Q: What does transition-state theory on ωB97M-V//PBE0-D3(BJ) give for the gas-phase reaction SiH2(NHtBu)2 + H2O → SiH(NHtBu)2(OH) + H2 (remark: not checked against measurements; the barrier from the reactants' complex may be much higher)?
A: The log10 of the rate per molecule in s⁻¹ under 100 Pa of the co-reactant (200 °C) is -11.6, the log10 of the rate per molecule in s⁻¹ under 100 Pa of the co-reactant (300 °C) is -9.3 and the log10 of the rate per molecule in s⁻¹ under 100 Pa of the co-reactant (400 °C) is -7.6.

Task: estimate the r2SCAN + transition-state theory result for hydrogen interstitial (H_i) in amorphous Ga-Zn oxide with Ga:Zn = 1:1 (simulation cell of 162 atoms, sample ID 6) (remark: a learned potential made the glass; the activation energy is too high, to judge by measurements).
Answer: log10 of the defect's diffusivity in cm²/s (at 100 °C, Fermi level at the conduction band minimum, with trapping at charge -1) -17.0, log10 of the defect's diffusivity in cm²/s (at 200 °C, Fermi level at the conduction band minimum, with trapping at charge -1) -13.8, log10 of the defect's diffusivity in cm²/s (at 300 °C, Fermi level at the conduction band minimum, with trapping at charge -1) -11.8 and log10 of the defect's diffusivity in cm²/s (at 400 °C, Fermi level at the conduction band minimum, with trapping at charge -1) -10.3

Q: What does LAK + Boltzmann transport with a constant mean free path give for half-Heusler NiZnSb (structure optimized with r2SCAN) (remark: the same calculation in r2SCAN missed its lab check)?
A: The ordinary weak-field Hall coefficient at 295 K (negative if electron-like) is 1.96 ×10⁻¹⁰ m³/C.

Q: What does HSE06 on r2SCAN geometries give for an O atom (bonded to 2 Ga and 1 Zn at 1.82 to 2.02 Å) in amorphous oxide with a metal composition of In:Ga:Zn = 1:2:1 (pristine structure from quench run 3) (remark: such values missed their lab check; a learned potential made the glass)?
A: The quadrupole coupling C_Q of ¹⁷O is 5.05 MHz.